Computed values

Compound & System & Method & Remark & Result \\
\hline
interfacial O in the Mo(110)/N-TiN(111) coincidence interface (N-terminated TiN) & one solute atom per 0.98 nm², matched at 14:13 surface cells, rotated by 0.8°, TiN strained by 0.2% and -2.7% & r²SCAN & this method missed its lab check; an idealized interface, with no sites tried inside the TiN; the fracture surfaces are metastable & Rice-Wang strengthening energy per solute atom (positive = strengthening, negative = embrittling), solute remaining on the TiN surface 1.75 eV; ΔW_sep (solute on the TiN fracture surface) 0.29 J/m² \\
S substituting for Si at the (114)[1-10] symmetric tilt grain boundary in C11b WSi2 & one solute atom per 0.82 nm² & GGA-PBEsol & not checked against measurements & Rice-Wang embrittlement energy per solute atom, signed negative for embrittlers and positive for cohesion enhancers, solute not redistributed after cleavage -1.29 eV \\
interfacial C in the Ru(0001)/N-TiN(111) coincidence interface (N-terminated TiN) & one solute atom per 1.01 nm², matched at 16:13 surface cells, rotated by 13.9°, TiN strained by 0.3% and 0.3% & r²SCAN & this method missed its lab check; an idealized interface, with no sites tried inside the TiN & ΔW_sep per solute atom (Rice-Wang), solute on the Ru fracture surface, negative for embrittlement -1.40 eV; change in work of separation per unit area (solute on the Ru fracture surface) -0.22 J/m² \\
N at the (10-12)[1-210] symmetric tilt grain boundary of hcp Ru & one solute atom per 0.69 nm² & GGA-PBEsol & only its sign in r2SCAN was checked against measurements & Rice-Wang strengthening energy per solute atom (positive = strengthening, negative = embrittling), solute in its most stable site on either fracture surface -1.62 eV \\
TiSi2 (Strukturbericht C54), (011) twin boundary, S on Si site & one solute atom per 1.13 nm², with a the shortest axis and c the longest & RPBE & not checked against measurements & Rice-Wang strengthening energy per solute atom (positive = strengthening, negative = embrittling), solute in its most stable site on either fracture surface -1.97 eV \\
B_i at the Al3Sc(111)/TiN(111) CSL interface (Ti-terminated TiN) & one solute atom per 0.87 nm², matched at 1:4 surface cells, rotated by 0°, TiN strained by -3.4% and -3.4% & r²SCAN & this method missed its lab check; an idealized interface, with no sites tried inside the TiN; the conductor would break within itself first & Rice-Wang strengthening energy per solute atom (positive = strengthening, negative = embrittling), solute remaining on the TiN surface -0.42 eV; ΔW_sep (solute on the TiN fracture surface) -0.08 J/m² \\
H interstitial at the coincidence-lattice interface between tetragonal MoSi2(110) and Si-terminated 3C-SiC(111) & one solute atom per 0.71 nm², matched at 4:9 surface cells, rotated by 0.1°, SiC strained by -2% and -2.3% & RPBE & the same calculation in r2SCAN missed its lab check; an idealized interface, with no sites tried inside the SiC; includes a transfer of charge that parted faces wouldn't have & Rice-Wang strengthening energy per solute atom (positive = strengthening, negative = embrittling), solute remaining on the SiC surface -1.54 eV \\
Cl_Si at the CoSi2(111)/Ru(0001) coincidence interface (Si-terminated CoSi2) & one solute atom per 0.86 nm², matched at 7:13 surface cells, rotated by 5.2°, Ru strained by 2% and 2% & RPBE & the same calculation in r2SCAN missed its lab check; an idealized interface, with no sites tried inside the Ru; the conductor would break within itself first & ΔW_sep per solute atom (Rice-Wang), solute on the Ru fracture surface, negative for embrittlement -3.52 eV \\